## Pt₅S₅Se₃Te₂ [P3m1, No. 156], neutral H interstitial defect, relative to the pure elements, supercell of 45 atoms
r2SCAN meta-GGA results
remark: doubtful: it includes the strain energy of another functional's geometry
formation enthalpy: 0.72 eV

## Hf5NbN6 [P-6m2], neutral Nb vacancy, 48-atom cell, from the pure elements
r2SCAN+SOC results
remark: doubtful: it includes the strain energy of another functional's geometry
formation enthalpy: 2.88 eV

## intermetallic NbMnAu₂ [P4/mmm, No. 123], neutral interstitial Nb, relative to the pure elements, supercell of 32 atoms
r2SCAN meta-GGA results
remark: doubtful: it includes the strain energy of another functional's geometry
formation enthalpy: 6.01 eV

## tantalum tungsten nitride (TaWN) [P31m, No. 157], neutral N-site vacancy (site 1 of 2), relative to the pure elements, supercell of 27 atoms
DFT (PBEsol) results
formation enthalpy: 1.77 eV

## calcium palladium germanide (CaPd₃Ge₂) [P6₃/mmc, No. 194], neutral Pd-site vacancy (7-fold site), relative to the pure elements, supercell of 36 atoms
DFT (PBEsol) results
formation enthalpy: 1.34 eV

## magnesium rhodium silicide (MgRh₂Si) [P4/mmm, No. 123], neutral Mg-site vacancy, relative to the pure elements, supercell of 32 atoms
OFR2 results
remark: doubtful: it includes the strain energy of another functional's geometry
formation enthalpy: 1.98 eV

## SnGe4O9 [C2], neutral Sn-on-Ge antisite (site 1 of 3), 28-atom cell, from the pure elements
DFT (PBEsol) results
formation enthalpy: 0.48 eV

## Cu₂H₃KO₁₀Se₂ [C2/m, No. 12], neutral Cu-site vacancy, relative to the pure elements, supercell of 36 atoms
r2SCAN+D3(BJ) results
formation enthalpy: 3.48 eV

## intermetallic In₁₂GaSn₃ [P4/mmm, No. 123], neutral antisite Sn on the In sublattice (site 5 of 5), relative to the pure elements, supercell of 32 atoms
PET-MAD-S 1.6 (machine-learned potential) results
formation enthalpy: 0.22 eV

## RuPt4 [I4/m], neutral H interstitial, 30-atom cell, Pt-rich
TM results
remark: doubtful: it includes the strain energy of another functional's geometry
formation enthalpy: 0.54 eV

## Mg14ZnSi [P-6m2], neutral Mg vacancy (next to 10 Mg and 2 Si), 32-atom cell, from the pure elements
HSE06 hybrid DFT results
remark: doubtful: it includes the strain energy of another functional's geometry
formation enthalpy: 0.59 eV

## intermetallic Co₃Pd [P4/mmm, No. 123], neutral Co-site vacancy (next to 8 Co and 4 Pd), 32-atom supercell, Co-rich conditions
DFT (PBEsol) results
formation enthalpy: 1.61 eV